Simulation summary

H transfer from adsorbed cyclo[CH2CH2CH2CHCHCH] to the Co(0001) surface to form adsorbed chd, chd: 1,3-cyclohexadiene by optB88-vdW//rev-vdW-DF2 (remark: the same calculation in rev-vdW-DF2 missed its lab check) => activation energy (E_a) relative to the adsorbed reactant state 0.58 eV
amorphous Al2O3 with 7.2 OH per nm², reaction AlMe3 → AlMe2* + Me* (AlMe3 = trimethylaluminium) at a full inhibitor layer of acetic acid (bound by AcOH + OH* → C2H3O2* + H2O; 5.4 per nm²), less one molecule per cell,, 1.11 nm² cell, gas at 10 Pa by transition-state theory on optB88-vdW//r2SCAN+rVV10 (remark: not checked against measurements; from a constrained structure, not a true saddle; one patch of a glass that a learned potential made; the reference layer relaxed to a lower form; the slab has a lower form; with estimated vibrations) => log10 of the rate constant from the adsorbed state in s⁻¹ at 250 °C -10.4
N2H4/NiSi(010) adsorption system, bare substrate, Pnma axes with b < a and b < c, molecular adsorbate, areal density 0.89 nm⁻² by vdW-DF2 (remark: not checked against measurements; the thin slab distorts; the surface is metastable, as it has a lower form; at best metastable, as a reacted form is lower in r2SCAN+rVV10) => adsorption energy (negative if bound) -0.95 eV
hexagonal SiC (space group P6_3mc), shear displacement of 1/3[2-1-10] across the (0001) slip plane, shuffle set by LDA on r2SCAN geometries (remark: not checked against measurements) => γ_usf, relaxed parallel as well as perpendicular to the slip plane 3690 mJ/m²
cubic Y2O3 (space group Ia-3), manganese substitutional on yttrium, lowest-energy structure taken separately for each charge by DD-r2SCAN (remark: not checked against measurements) => (+/0) thermodynamic transition level above the valence band edge 2.46 eV, rate of change with pressure of E_T − E_V for the (+1/0) level 44 meV/GPa, pressure coefficient of the depth of the (+1/0) charge transition level below the conduction band edge -15 meV/GPa
polar o-ZrO2 with 6.25% of the cations replaced by Al and 1.56% of the O sites left vacant as compensation, (001) thin film, in-plane biaxial strain 0%, one Zr30Al2O63 quasirandom supercell, homogeneous ferroelectric switching along the Pbcm path in which O²⁻ penetrates the cation planes by HSE06 on r2SCAN+rVV10 geometries (remark: not checked against measurements) => polarization switching barrier 165.5 meV per formula unit
In-Ga-Zn oxide (amorphous, 5:1:6 metal atomic ratio), O atom (bonded to 1 In and 3 Zn; to 4 Zn without the defect; 2.62 Å from the defect) at interstitial H (charge -1; as H on metal; nearest metals Zn at 1.7 Å, Zn at 1.7 Å, Zn at 1.8 Å, In at 2.9 Å and Zn at 3.3 Å) by r2SCAN (remark: such values missed their lab check; a learned potential made the glass; usually not the lowest form at this charge; includes a lasting rearrangement of the glass) => ¹⁷O NMR quadrupolar coupling parameter C_Q 3.49 MHz, quadrupole asymmetry parameter η 0.40
monoclinic ZrO2, space group P21/c, with Si on 6.25% and Sn on 6.25% of cation sites, fully relaxed Zr28Si2Sn2O64 supercell, one special quasi-random structure by HSE06 (remark: a more distorted form of the stress-free monoclinic phase is lower) => mean static dielectric constant at fixed strain 18.7, smallest principal component of the clamped static dielectric tensor 15.8, middle eigenvalue of the static dielectric tensor at fixed strain 18.9, ε_max^S (static, largest principal value) 21.5
aqueous-phase oxidation of Ge(SiH3)(OH)2-SiH3 (a model cluster for SiGe) with H2O2 at the Ge-Si bond, 4 extra explicit H2O, [etchant] = 1 M, multistep oxidation pathway by ωB97M-V/C-PCM//B3LYP-D4 (remark: this method missed its lab check) => Gibbs free energy of the reactant complex relative to the separated reactants at 25 °C 12.3 kJ mol⁻¹, intermediate Gibbs free energy w.r.t. reactants at infinite separation (unbroken bond, 25 °C) 71.4 kJ mol⁻¹, Gibbs energy of the second transition state relative to the separated reactants (Ge-O forms, Ge-Si breaks, O-O breaks and 3 H transfers, 25 °C) 94.9 kJ/mol, free energy of the product complex with respect to the isolated reactants at 25 °C -445.2 kJ mol⁻¹
Si0.5Ge0.5(100) with Si–OH and Ge–H on every dimer, alternating sides along the dimer row, O atom (in C5H8O2; bonded to H and C; donating an H bond to O) of reacted acetylacetone (enol) (inserted into a surface Ge-Si bond), adsorption density 0.82 nm⁻² by PBEsol ΔSCF on r2SCAN+rVV10 geometries (remark: one random arrangement of the alloy; other products may be lower) => E_B(O 1s) (adsorbate-free surface E_vac = 0, calibrated to one experimental line) 537.34 eV
gaseous trimethoxyphosphine (P(OMe)3), O atom (bonded to C and P; one of 3 alike), isolated molecule by PBEsol ΔSCF on r2SCAN+rVV10 geometries => O 1s ionization potential (IP, relative to vacuum, aligned to one experimental line) 538.33 eV, ΔE_B(O 1s) relative to O bound to 2 H in H2O(g) -1.57 eV
hydroxylated (0001) surface of α-quartz SiO2 (geminal silanols, 9.7 OH/nm²), ordered monolayer of the aminosilane C10H17NSi (O-H* + R-SiMe2(NMe2) → O-SiMe2R* + HNMe2, R = phenyl) by BEEF-vdW on rev-vdW-DF2 geometries (remark: not checked against measurements; a small difference, which magnifies errors) => differential reaction energy per molecule from 1.95 to 2.44 molecules/nm² (negative = favorable) -0.1 eV